MgZn2In2O6 (#160) by MACE-MPA-0 (machine-learned potential) -> formation enthalpy -1.8 eV atom⁻¹
Au5Cu3 (#123) by PET-OMAD-S (machine-learned potential) -> formation enthalpy 0.0 eV atom⁻¹
Mg2HgZn5Te8 (#156) by SG4 -> formation enthalpy -0.4 eV atom⁻¹
LiCuSe (#187) by DFT-PBEsol -> formation enthalpy -0.6 eV atom⁻¹
BaMgAu2Ga (I-4m2) by AM05 -> formation enthalpy -0.6 eV atom⁻¹
Pb2SeBr2 (#166) by SCAN+rVV10 -> formation enthalpy -0.9 eV atom⁻¹
PbAl2S4 (#97) by hybrid DFT (HSE06) -> formation enthalpy -1.1 eV atom⁻¹
H2AlCl5 (#1) by HSE06+D3(BJ) -> formation enthalpy -1.1 eV atom⁻¹
Lu3Cu2AgO6 (C2/m) by r2SCAN+rVV10 -> formation enthalpy -2.6 eV atom⁻¹
Si2TeS3 (#5) by PET-MAD-S 1.6 (machine-learned potential) -> formation enthalpy -0.6 eV atom⁻¹
Ta4RhAu3 (#139) by DFT (r2SCAN) -> formation enthalpy -0.2 eV atom⁻¹
Al4NP3 (#38) by DFT (r2SCAN) -> formation enthalpy -0.7 eV atom⁻¹
W3MoN4 (#187) by hybrid DFT (HSE06) -> formation enthalpy -0.1 eV atom⁻¹
In2AlGa3N6 (#1) by DFT-PBEsol (remark: doubtful: two programs disagree under PBEsol) -> formation enthalpy -0.5 eV atom⁻¹
Ce3Ni2O6 (#139) by r2SCAN-L (remark: doubtful: it includes the strain energy of another functional's geometry) -> formation enthalpy -2.8 eV atom⁻¹
MgScCu2 (#194) by PET-OMat-S (machine-learned potential) -> formation enthalpy -0.2 eV atom⁻¹
Ba2Cu2HfSe5 (#12) by DFT (r2SCAN) -> formation enthalpy -1.5 eV atom⁻¹
TaRhPtZn (#119) by BEEF-vdW -> formation enthalpy -0.6 eV atom⁻¹
Ca4La4IrRu (#139) by AM05 (remark: doubtful: it includes the strain energy of another functional's geometry) -> formation enthalpy -0.1 eV atom⁻¹
Ag4ICl3 (#221) by DFT (r2SCAN) -> formation enthalpy -0.6 eV atom⁻¹
Ti2PtAl3 (#156) by DFT (r2SCAN) -> formation enthalpy -0.4 eV atom⁻¹
NbTaC (#11) by hybrid DFT (HSE06) -> formation enthalpy -0.7 eV atom⁻¹
scandium orthoniobate (#88) by DFT-PBEsol -> formation enthalpy -3.2 eV atom⁻¹
Zr3MnO (#221) by BLYP (remark: doubtful: it includes the strain energy of another functional's geometry) -> formation enthalpy -1.0 eV atom⁻¹
K3La2TbS6 (#12) by DFT (r2SCAN) -> formation enthalpy -2.2 eV atom⁻¹
Ag2AlGaS2Te2 (#1) by DFT (r2SCAN) -> formation enthalpy -0.6 eV atom⁻¹
SrNiH6 (#166) by AM05 -> formation enthalpy -0.2 eV atom⁻¹
TaMoN2 (Pmn21) by WC (remark: doubtful: it includes the strain energy of another functional's geometry) -> formation enthalpy -0.6 eV atom⁻¹
BaPt2In (#166) by DFT-PBEsol -> formation enthalpy -0.6 eV atom⁻¹
HfZr2S2Se4 (#156) by r2SCAN+D3(BJ) -> formation enthalpy -1.7 eV atom⁻¹
Ti5Ge (#65) by r2SCAN+SOC -> formation enthalpy -0.3 eV atom⁻¹
Zr2B (#166) by r2SCAN+rVV10+SOC -> formation enthalpy -0.5 eV atom⁻¹